First-principles data

HSE predicts that CaGaBr3 [R-3] has a computed least direct gap of 4.10 eV. HSE gives LiBeP [P6₃/mmc] a computed least direct gap of 2.69 eV, a density of 1.87 g/cm³ and an energy above competing phases of 41 meV/atom. In experiments on LiBeP (anti-PbFCl type, P4/nmm), the density is 1.98 g/cm³. HSE gives K₂GeO₂ [P2₁2₁2₁] a computed least direct gap of 3.38 eV. HSE gives Li2GeWO6 [R3] a computed least direct gap of 4.87 eV and a density of 6.47 g/cm³. HSE predicts that KAgI2 [Pnma] has a computed least direct gap of 3.32 eV and a computed band gap with spin-orbit coupling of 3.08 eV. HSE predicts that Rb₂PbF₆ [P6₃mc] has a computed least direct gap of 5.64 eV and a computed band gap with spin-orbit coupling of 5.62 eV. HSE gives Na₃HO [R3c] a computed least direct gap of 3.90 eV. r2SCAN+rVV10 gives Hg(OH)F [R3m] a computed least direct gap of 0.83 eV. HSE predicts that Rb₂WO₄ [C2/m] has a computed least direct gap of 6.32 eV and a computed band gap with spin-orbit coupling of 6.18 eV. HSE gives CsCu₃Te₂ [P3̄m1] a computed least direct gap of 2.03 eV. HSE gives BaMgMo2O8 [P-3m1] a computed least direct gap of 5.77 eV. HSE predicts that BaRh₂Ge₄S₆ [Pbca] has a computed least direct gap of 2.06 eV. HSE predicts that LiAg₃Br₄ [Pm3̄m] has a computed least direct gap of 4.03 eV. r2SCAN+rVV10 gives NaMgPO4 [Pc] a computed least direct gap of 5.41 eV. HSE gives RhSeBr [P6₃mc] a computed least direct gap of 2.14 eV. HSE gives Hf₃SnO₈ [P2] a computed least direct gap of 5.65 eV, a density of 8.90 g/cm³ and an energy above competing phases of 31 meV/atom. HSE gives HgI2-type ZnCl₂ a computed least direct gap of 5.31 eV. HSE06+D3 predicts that InGa3Te4 [R3m] has a computed least direct gap of 1.11 eV, a density of 5.79 g/cm³ and an energy above competing phases of 18 meV/atom. HSE gives Cs3BaHTe2 [I4mm] a computed least direct gap of 2.70 eV. r2SCAN+rVV10 predicts that Ra2P2Se6 [R-3m] has a computed least direct gap of 1.51 eV. HSE gives Cs₂TeSe₂ [Imm2] a computed least direct gap of 1.47 eV. optB86b-vdW gives CsNbB₂O₆ [Cm] a computed least direct gap of 3.62 eV. r2SCAN+rVV10 gives LaMgAsI2 [P3m1] a computed least direct gap of 2.27 eV. HSE predicts that NaGeNSe [Pca2₁] has a computed least direct gap of 2.35 eV.